DFT results

[WC] In3AsSb2 (Imm2) (remark: doubtful: it includes the strain energy of another functional's geometry): formation energy = -0.10 eV/atom
[PBE] Pt2Pd2GeSi3 (Pm), -1% biaxial strain in the (001) plane: volume = 15.5 Å³/atom